TlInBrCl (space group P21/m)
functional: a fit to the RPA's screening (on r²SCAN's bands)
screening wavenumber: 1.16 Å⁻¹

KCuF2 (potassium copper fluoride) (space group I41/amd)
functional: DFT (r2SCAN)
volume per atom: 16.3 Å3/atom

KBiClF6 (space group Cm)
functional: DFT (r2SCAN)
electronic part of the relative permittivity at the r²SCAN level: 1.98

MnNi2Cu intermetallic (space group P4/mmm)
functional: DFT (r2SCAN)
ΔHf: -0.13 eV per atom

Li2CuPO4 (space group Pmn21)
functional: DFT (r2SCAN)
calculated VBM–CBM gap: 1.95 eV

rock-salt baria (space group Fm-3m), gap: G0W0, wavelength: 589, thickness: 500
functional: DFT (r2SCAN)
calculated Kane energy parameter of the lowest vertical band-to-band transition: 0.00 eV

RbAg2PS4 (space group I-42m)
functional: HSEsol
calculated Eg (direct): 2.80 eV
calculated density: 4.23 g cm⁻³
energy relative to the most stable decomposition products: -9 meV per atom

Bi2HgO2Br2 (space group I4/mmm)
functional: r²SCAN+rVV10
ΔHf: -1.06 eV per atom

YCl2 (yttrium dichloride) (space group I4/mmm)
functional: DFT-PBE
volume per atom: 27.0 Å3/atom

Heusler LiNi2Sn
functional: DFT-PBE
ΔHf: -0.27 eV per atom

BaCo2O4 (barium cobalt oxide) (space group Ama2)
functional: r²SCAN+U
maximum on-site magnetic moment: 2.71 Bohr magnetons
net magnetization: 0.00 T
magnetic energy difference ΔE = E_other − EFM (lowest-energy other order): -273 meV per magnetic atom

U3O8 (uranous-uranic oxide) (space group Cmmm)
functional: r²SCAN+U
maximum on-site magnetic moment: 0.89 Bohr magnetons
net magnetization: 0.00 T
magnetic energy difference ΔE = E_other − EFM (lowest-energy other order): -12 meV per magnetic atom

Na2MnI4 (sodium manganese iodide) (space group Pbam)
functional: r²SCAN+U+rVV10
volume per atom: 33.6 Å3/atom

Li2ZnSiSe4 (space group Pc)
functional: DD-r²SCANH with spin-orbit coupling
minimum direct energy gap less the fundamental gap with the dielectric-dependent hybrid DD-r²SCANH: 0.12 eV

KCu2Mg2V3O12 (space group C2/c)
functional: a test of r²SCAN's magnetic order (no splitting calculated)
average altermagnetic spin splitting (HSE06): 0.000 eV

SrZn2 (space group P4/nmm)
functional: DFT (r2SCAN)
calculated density: 4.89 g cm⁻³
energy relative to the most stable decomposition products: 21 meV per atom
E_coh: 1.80 eV per atom
DOS at EF: 0.66 per eV per atom

GdBeB (gadolinium beryllium boride) (space group P63/mmc)
functional: DFT (r2SCAN)
calculated density: 6.72 g cm⁻³
energy relative to the most stable decomposition products: 168 meV per atom
E_coh: 4.85 eV per atom
DOS at EF: 0.50 per eV per atom

H2S2 (dihydrogen disulfide) (space group P21)
functional: r²SCAN+D4
ΔHf: -0.07 eV per atom

AgInTe (silver indium telluride) (space group Pnma)
functional: r²SCAN+rVV10
magnetic moment: 0.00 μB/atom

Pb2MgF6 (lead magnesium fluoride) (space group Aea2)
functional: hybrid DFT (HSE06)
volume per atom: 14.4 Å3/atom

AgP3 (silver phosphide) (space group I-42d)
functional: r²SCAN+rVV10
magnetic moment: 0.00 μB/atom

Cs4EuAl2Te6 (cesium europium aluminum telluride) (space group C2/m)
functional: DFT-PBE
volume per atom: 49.0 Å3/atom

La2IrO6 (lanthanum iridium oxide) (space group P21/c)
functional: DFT (r2SCAN)
remark: the magnetic order is undecided
magnetic moment: 0.28 μB/atom

Rb7CuF9 (rubidium copper fluoride) (space group P4/mmm)
functional: DFT (r2SCAN)
ΔHf: -2.72 eV per atom